Calculated properties

## ZrTiN (space group Pmn21, #31), (100) surface, 4.7 Å slab
DFT-r2SCAN results
surface energy: 2.39 J/m2